DFT-PBEsol run on cubic Al (Fm-3m), edge dislocation with Burgers vector 1/2⟨110⟩, Burgers vector 1/2⟨110⟩, line along ⟨112⟩, glide plane (111), dipole array with cores 25 Å apart (remark: not checked against measurements) finished: min. ΔV_Voronoi/V_bulk at the core = -2.5 %, most positive relative deviation of a core atom's Voronoi cell volume from its bulk value = 8.0 %, width of the edge displacement-difference profile between 25% and 75% of full slip = 9.3 angstrom
DFT-r2SCAN run on cubic BAs (F-43m), Shockley partial of 90° character, Burgers vector 1/6⟨112⟩, line along ⟨110⟩, glide plane (111), core structure: glide set, with the single-period reconstruction, dipole array with cores 16 Å apart (remark: not checked against measurements) finished: minimum relative change in atomic Voronoi volume at the As core, relative to bulk = -5.9 %, maximum change in atomic Voronoi volume relative to bulk at the As core = 12.1 %
DFT-PBEsol run on cubic Ir (Fm-3m), 60° dislocations with b = 1/2⟨110⟩, Burgers vector 1/2⟨110⟩, line along ⟨110⟩, glide plane (111), dipole array with cores 24 Å apart (remark: not checked against measurements) finished: min. ΔV_Voronoi/V_bulk at the core = -3.2 %, most positive relative deviation of a core atom's Voronoi cell volume from its bulk value = 8.1 %, width of the edge displacement-difference profile between 25% and 75% of full slip = 10.3 angstrom
DFT-PBEsol run on hexagonal Ru (P63/mmc), edge dislocation of the (0001)⟨11-20⟩ slip system, Burgers vector 1/3⟨11-20⟩, line along ⟨1-100⟩, glide plane (0001), dipole array with cores 23 Å apart (remark: not checked against measurements) finished: min. ΔV_Voronoi/V_bulk at the core = -5.0 %, most positive relative deviation of a core atom's Voronoi cell volume from its bulk value = 11.8 %, width of the edge displacement-difference profile between 25% and 75% of full slip = 7.0 angstrom
DFT-PBEsol run on cubic Nb (Im-3m), edge dislocation with Burgers vector 1/2⟨111⟩, Burgers vector 1/2⟨111⟩, line along ⟨112⟩, glide plane (110), dipole array with cores 25 Å apart (remark: not checked against measurements) finished: min. ΔV_Voronoi/V_bulk at the core = -3.5 %, most positive relative deviation of a core atom's Voronoi cell volume from its bulk value = 11.9 %, width of the edge displacement-difference profile between 25% and 75% of full slip = 6.4 angstrom
DFT-r2SCAN run on InN (P63mc), basal 90° Shockley partial, Burgers vector 1/3⟨1-100⟩, line along ⟨11-20⟩, glide plane (0001), core structure: glide set, with the double-period reconstruction, dipole array with cores 17 Å apart (remark: not checked against measurements) finished: minimum relative change in atomic Voronoi volume at the In core, relative to bulk = -3.1 %, maximum change in atomic Voronoi volume relative to bulk at the In core = 18.8 %
DFT-r2SCAN run on cubic BP (F-43m), intrinsic Frank partial, Burgers vector 1/3⟨111⟩, line along ⟨110⟩, fault plane (111), core structure: 5/7 ring, with every atom fourfold, dipole array with cores 13 Å apart (remark: not checked against measurements) finished: minimum relative change in atomic Voronoi volume at the P core, relative to bulk = -12.1 %, maximum change in atomic Voronoi volume relative to bulk at the P core = 16.6 %
DFT-PBEsol run on cubic Mo (Im-3m), 71° mixed dislocations with b = 1/2⟨111⟩, Burgers vector 1/2⟨111⟩, line along ⟨111⟩, glide plane (110), dipole array with cores 22 Å apart (remark: not checked against measurements) finished: min. ΔV_Voronoi/V_bulk at the core = -4.9 %, most positive relative deviation of a core atom's Voronoi cell volume from its bulk value = 12.7 %, width of the edge displacement-difference profile between 25% and 75% of full slip = 5.3 angstrom
DFT-r2SCAN run on cubic GaAs (F-43m), intrinsic Frank partial, Burgers vector 1/3⟨111⟩, line along ⟨110⟩, fault plane (111), core structure: 5/7 ring, with every atom fourfold, dipole array with cores 17 Å apart (remark: not checked against measurements) finished: minimum relative change in atomic Voronoi volume at the As core, relative to bulk = -9.7 %, maximum change in atomic Voronoi volume relative to bulk at the As core = 10.1 %
DFT-r2SCAN run on hexagonal GaN (P63mc), (0001) Shockley partial with b = 1/3⟨1-100⟩ and 30° character, Burgers vector 1/3⟨1-100⟩, line along ⟨11-20⟩, glide plane (0001), core structure: Ga core: glide set, with its core atoms paired along the line; N core: glide set, unreconstructed, dipole array with cores 15 Å apart (remark: not checked against measurements) finished: minimum relative change in atomic Voronoi volume at the N core, relative to bulk = -4.1 %, maximum change in atomic Voronoi volume relative to bulk at the N core = 15.4 %
DFT-PBEsol run on hexagonal Hf (P63/mmc), edge dislocation of the (0001)⟨11-20⟩ slip system, Burgers vector 1/3⟨11-20⟩, line along ⟨1-100⟩, glide plane (0001), dipole array with cores 27 Å apart (remark: not checked against measurements) finished: min. ΔV_Voronoi/V_bulk at the core = -5.6 %, most positive relative deviation of a core atom's Voronoi cell volume from its bulk value = 11.6 %, width of the edge displacement-difference profile between 25% and 75% of full slip = 8.1 angstrom
DFT-r2SCAN run on cubic Ge (Fd-3m), interstitial Frank partial, Burgers vector 1/3⟨111⟩, line along ⟨110⟩, fault plane (111), core structure: 5/7 ring, with every atom fourfold, dipole array with cores 20 Å apart (remark: not checked against measurements) finished: min. ΔV_Voronoi/V_bulk at the core = -11.7 %, most positive relative deviation of a core atom's Voronoi cell volume from its bulk value = 11.3 %